DFT results

We ran HSE on neutral antisite Nb on the Sn sublattice (10-fold site) in NbSn5 [Pmma, No. 51] (24-atom cell, Sn-rich) (remark: doubtful: it includes the strain energy of another functional's geometry) and found that its defect formation enthalpy ΔHf is -0.11 eV.

We ran HSE06+D3(BJ) on neutral antisite C on the N sublattice in C3N [Cmmm, No. 65] (32-atom cell, C-rich) (remark: doubtful: it includes the strain energy of another functional's geometry) and found that its defect formation enthalpy ΔHf is 3.89 eV.

When a neutral vacancy on the Mg sublattice (next to 6 Ga and 6 Mg) in Mg2Ga [R32, No. 155] (24-atom cell, Ga-rich) is calculated with HSE (remark: doubtful: it includes the strain energy of another functional's geometry), the defect formation enthalpy ΔHf is 0.29 eV.

We ran HSE on neutral antisite Zr on the Hf sublattice in HfZr3CN3 [P4mm, No. 99] (32-atom cell, from the pure elements) (remark: doubtful: it includes the strain energy of another functional's geometry) and found that its defect formation enthalpy ΔHf is -0.14 eV.

We ran r²SCAN on a neutral vacancy on the Y sublattice in Y2Pt9Ag [P4/mmm, No. 123] (24-atom cell, from the pure elements) and found that its defect formation enthalpy ΔHf is 5.70 eV.

When a neutral C interstitial defect in TiCoAl4 [Amm2, No. 38] (36-atom cell, from the pure elements) is calculated with GGA-PBEsol, the defect formation enthalpy ΔHf is 1.07 eV.

We ran SCAN+rVV10 on a neutral N interstitial in La2PdAgGe2 [P-6m2] (24-atom cell, from the pure elements) (remark: doubtful: it includes the strain energy of another functional's geometry) and found that its defect formation enthalpy ΔHf is -1.00 eV.

We ran optB86b-vdW on a neutral vacancy on the Mg sublattice in Mg4Bi3 [I-43d, No. 220] (28-atom cell, Bi-rich) (remark: doubtful: it includes the strain energy of another functional's geometry) and found that its defect formation enthalpy ΔHf is 0.73 eV.

When a neutral vacancy on the In sublattice (site 3 of 4) in In4GaAl3N8 [Pm, No. 6] (32-atom cell, from the pure elements) is calculated with HSE (remark: doubtful: it includes the strain energy of another functional's geometry), the defect formation enthalpy ΔHf is 6.29 eV.

We ran GGA-PBEsol on a neutral Al vacancy (site 2 of 5) in Ga3Al5As7Sb [Cm] (32-atom cell, from the pure elements) and found that its defect formation enthalpy ΔHf is 3.02 eV.

When a neutral vacancy on the Si sublattice (next to 3 Ti and 3 W) in WTi5C4Si2 [P3m1, No. 156] (48-atom cell, from the pure elements) is calculated with GGA-PBEsol (remark: doubtful), the defect formation enthalpy ΔHf is 2.12 eV.

We ran r2SCAN+SOC on a neutral vacancy on the Zn sublattice in Sr3Rh2Zn [R-3c, No. 167] (24-atom cell, from the pure elements) (remark: doubtful: it includes the strain energy of another functional's geometry) and found that its defect formation enthalpy ΔHf is 1.48 eV.

When a neutral vacancy on the F sublattice (site 1 of 2) in Li2PbF6 [R3, No. 146] (36-atom cell, from the pure elements) is calculated with SevenNet-0 (machine-learned potential), the defect formation enthalpy ΔHf is 2.19 eV.

When a neutral S-on-Sn antisite in TiSnS2Se2 [P-3m1] (54-atom cell, from the pure elements) is calculated with r2SCAN+D3(BJ), the defect formation enthalpy ΔHf is 2.08 eV.

When a neutral vacancy on the Ag sublattice (12-fold site) in Ca6Ag16N [Im-3m, No. 229] (46-atom cell, from the pure elements) is calculated with GGA-PBEsol, the defect formation enthalpy ΔHf is 1.01 eV.

We ran PBEsol+D3 on neutral antisite Si on the Ge sublattice in GeSiO4 [P-421m, No. 113] (24-atom cell, from the pure elements) (remark: doubtful: it includes the strain energy of another functional's geometry) and found that its defect formation enthalpy ΔHf is -2.88 eV.

When a neutral Hf-on-Ti antisite in Hf3Ti3Ge2Si [P31m] (27-atom cell, from the pure elements) is calculated with PET-OMat-S (machine-learned potential), the defect formation enthalpy ΔHf is 0.40 eV.

When neutral antisite Pt on the Ca sublattice in Ca2PtO4 [Pbam, No. 55] (28-atom cell, from the pure elements) is calculated with GGA-PBEsol, the defect formation enthalpy ΔHf is 6.51 eV.

We ran PET-MAD-S 1.6 (machine-learned potential) on a neutral vacancy on the Cu sublattice (site 1 of 3) in Y2AuCu4Ga3 [P-4m2, No. 115] (30-atom cell, from the pure elements) and found that its defect formation enthalpy ΔHf is 0.80 eV.

When a neutral Ge-on-Si antisite in SiGe [P3m1] (36-atom cell, Si-rich) is calculated with r²SCAN, the defect formation enthalpy ΔHf is -0.05 eV.

When a neutral Ge vacancy (site 2 of 8) in Sn3Ge4 [Cm] (42-atom cell, Sn-rich) is calculated with rev-vdW-DF2 (remark: doubtful: it includes the strain energy of another functional's geometry), the defect formation enthalpy ΔHf is 0.57 eV.

We ran LDA on a neutral Al self-interstitial in Y4Al4O11 [Pm, No. 6] (38-atom cell, from the pure elements) (remark: doubtful: it includes the strain energy of another functional's geometry) and found that its defect formation enthalpy ΔHf is 6.70 eV.

When a neutral vacancy on the Si sublattice (next to 2 C) in Si2C [I-4m2, No. 119] (54-atom cell, Si-rich) is calculated with PET-OMAD-S (machine-learned potential), the defect formation enthalpy ΔHf is 0.41 eV.

When a neutral Se vacancy (next to 2 Cr, 1 Cu and 1 Sb) in Cu2Cr3SbSe8 [R-3m] (28-atom cell, from the pure elements) is calculated with OFR2 (remark: doubtful: it includes the strain energy of another functional's geometry), the defect formation enthalpy ΔHf is 2.05 eV.